Simulation summary

| Crystal | Symmetry | System | Method | Remark | Result |
|---|---|---|---|---|---|
| strontium gold zinc silicide (Sr₂Au₂ZnSi₅) | Amm2 | - | r2SCAN | - | transverse sound velocity v_t of the polycrystalline aggregate 2.389 km s⁻¹; elastic Debye temperature θ_D 293.9 K |
| indium aluminum phosphide (InAl₂P₃) | I4̄m2 | +1% isotropic strain within the (001) plane | DD-PBE0 | - | calculated band-gap energy 2.21 eV |
| ordered Ta₀.₅Nb₀.₅WP₂ | P6̄m2 | - | PBEsol | - | lowest optical-branch frequency at the BZ center (negative for an imaginary mode) 101.6 1/cm; phonon-induced electrical resistivity parallel to the basal plane at 300 K 17.46 uOhm cm; λ_ep 0.300; mean free path of electrons at 300 K 8.963 nm |
| thallium gallium aluminum arsenide (Tl₂Ga₂AlAs₅) | I4̄m2 | - | PBEsol | - | lowest optical-branch frequency at the BZ center (negative for an imaginary mode) 30.60 1/cm |
| Be3SO2 | Cmc21 | - | r2SCANh | - | ΔE_mix vs. P63mc BeO and P63mc BeS 221.4 meV atom⁻¹ |
| lithium calcium iodide (Li₂CaI₄) | C2/m | - | r2SCAN | - | formation enthalpy -1.71 eV atom⁻¹ |
| indium gallium aluminum arsenide (InGa₄AlAs₆) | P3m1 | - | r2SCAN | - | calculated band-gap energy 0.66 eV |
| AlIn₅P₄Sb₂ | P3m1 | uniaxial strain ∥ [11̄00]: +1.5% | SevenNet-l3i5 (machine-learned potential) | without LO-TO splitting | maximum zone-center phonon frequency (no LO-TO splitting) 408 1/cm |
| intermetallic Ni₅Al₃ | Cmmm | - | r2SCAN | - | maximum first-shell Ni–neighbour separation r_max 2.950 angstrom |
| TiPt2S5Se | P3m1 | - | LDA | - | mean density of states in a window of roughly ±0.2 eV centred on E_F 0.119 states/eV per atom |
| Ga₂Ge₃InLa₃Y₃ | C2 | - | r2SCAN+SOC | - | formation enthalpy -0.83 eV atom⁻¹ |
| Ag₂GeSeTe₃Zn | Cm | with the lattice vectors of Ag₂CdGeSeTe₃ | r2SCAN | - | mean density of states in a window of roughly ±0.2 eV centred on E_F 0.061 states/eV per atom |
| TiTaMnNi | F-43m | - | r2SCAN | - | mean atomic volume 13.7 A^3/atom |
| ordered Rb₀.₅Na₀.₅IO₃ | Pm | - | SevenNet-l3i5 (machine-learned potential) | without LO-TO splitting | maximum zone-center phonon frequency (no LO-TO splitting) 767 1/cm |
| magnesium gallium tin nitride (MgGa₂SnN₄) | Pmm2 | - | r2SCAN | - | mean atomic volume 12.7 A^3/atom |
| intermetallic LaLuZrGa₂ | I4̄m2 | - | PET-OMat-S (machine-learned potential) | - | C44 31.69 GPa; Poisson's ratio from the Hill-averaged bulk and shear moduli 0.298; longitudinal acoustic velocity (polycrystalline average) 3.630 km s⁻¹; transverse sound velocity v_t of the polycrystalline aggregate 1.946 km s⁻¹; elastic Debye temperature θ_D 221.1 K |